Simulation summary

- substitutional zirconium on an copper site in a-Cu50Ta50, arithmetic mean over sites: PBEsol on r²SCAN geometries (remark: the same calculation in r2SCAN missed its lab check; a learned potential made the glass; only 1 site gave a value; sites were chosen for an easy hop of the host's atom) Q − Q_self for the vacancy hop, with Cu as the self-diffusing atom (barrier difference less binding) -0.53 eV
- V-for-Cu substitution in amorphous Cu50Zr50, arithmetic mean over sites: PBEsol on r²SCAN geometries (remark: the same calculation in r2SCAN missed its lab check; a learned potential made the glass; only 1 site gave a value; sites were chosen for an easy hop of the host's atom) Q − Q_self for the vacancy hop, with Cu as the self-diffusing atom (barrier difference less binding) -0.38 eV